First-principles data

Formula & System & Theory & Remark & Zero-point energy of the transition state minus that of the reactant state, with hydrogen [eV] & Zero-point energy correction to the forward activation energy, with deuterium [eV] & ΔZPE of the reverse barrier with hydrogen [eV] & Zero-point contribution to the barrier of the back reaction with deuterium [eV] & ΔZPE of reaction for H [eV] & Reaction ZPE change, products minus reactants, with D [eV] \\
\hline
SiO₂ on (001)-oriented Si (structure model 2) & Si dangling bond (backed by three Si, a centre of the Pb family) near the interface, 1.1 Å into the Si from interface 1, total charge 0, reaction: Si• + H2 → Si-H + H & DFT (r2SCAN) & one path at one site in one model; the released atom ends up bonded, not free; only H's modes are counted; the same calculation in HSE06 missed its lab check & -0.103 & -0.073 & -0.178 & -0.126 & 0.075 & 0.053 \\
O vacancy near the amorphous SiO₂/amorphous InGaZnO₄ interface & 1.6 Å into the amorphous SiO2 from interface 1, total charge 0, reaction: the O vacancy + H2 → 2 H on its cations & DFT (r2SCAN) & one path at one site in one model; the bonds that change differ from those named; may include a change elsewhere in the stack; only H's modes are counted; not checked against measurements & 0.076 & 0.054 & -0.085 & -0.060 & 0.161 & 0.114 \\
N dangling bond (backed by three Al) near the interface of Al₂O₃ on Al₀.₂₅Ga₀.₇₅N(0001) & 1.1 Å into the Al0.25Ga0.75N from interface 2, the N face, (000-1), of Al0.25Ga0.75N against Al2O3, total charge 0, reaction: N• + H2 → N-H + H & DFT (r2SCAN) & one path at one site in one model; the start was held apart, and is no minimum; the H2 is bound to the site; the released atom ends up bonded, not free; a doubtful saddle; no saddle lies above both ends; only H's modes are counted; not checked against measurements & 0.000 & 0.000 & -0.058 & -0.041 & 0.058 & 0.041 \\
a regular Si-Si bond near the interface of SiO2 on Si0.75Ge0.25(001) strained to Si & 1.6 Å into the Si0.75Ge0.25 from interface 1, total charge +1, reaction: Si-H-Si → Si-Si + H on a nearby anion & DFT (r2SCAN) & one path at one site in one model; the products have a lower arrangement; only H's modes are counted; not checked against measurements & -0.085 & -0.060 & -0.176 & -0.124 & 0.091 & 0.064 \\
dangling bond on an N atom bonded to three Ga, near Si₃N₄/polar-GaN interfaces & 0.8 Å into the GaN from interface 2, the N face, (000-1), of GaN against Si3N4, total charge +1, reaction: N-H + H on an anion → bare N + H2 & DFT (r2SCAN) & one path at one site in one model; only H's modes are counted; not checked against measurements & -0.326 & -0.230 & -0.091 & -0.064 & -0.235 & -0.166 \\
a regular O atom near the interface of amorphous Al2O3 on amorphous InGaZnO4 & 3.2 Å into the amorphous Al2O3 from interface 1, total charge +1, reaction: O-H → H on another O, sought towards the channel's middle & DFT (r2SCAN) & one path at one site in one model; the products have a lower arrangement; only H's modes are counted; not checked against measurements & -0.141 & -0.099 & -0.144 & -0.102 & 0.003 & 0.002 \\
Si DB (back bonds: 2 Ge, 1 Si) near the HfO₂/SiO₂/Si₀.₇₅Ge₀.₂₅(001) interface (Si₀.₇₅Ge₀.₂₅ pseudomorphic to Si) & 0.6 Å into the Si0.75Ge0.25 from interface 4, the lower (001) face of Si0.75Ge0.25 against SiO2, total charge +1, reaction: Si-H + H on an anion → bare Si + H2 & DFT (r2SCAN) & one path at one site in one model; only H's modes are counted; the same calculation in HSE06 missed its lab check & -0.153 & -0.109 & 0.009 & 0.007 & -0.163 & -0.115 \\
regular Al-O bond near the a-HfO₂/a-Al₂O₃ interface & 1.3 Å into the amorphous Al2O3 from interface 1, total charge 0, reaction: Al-O + H2 → Al-H + H-O & DFT (r2SCAN) & one path at one site in one model; the bonds that change differ from those named; only H's modes are counted, with one too many at the saddle; not checked against measurements & -0.008 & -0.006 & -0.062 & -0.044 & 0.054 & 0.038 \\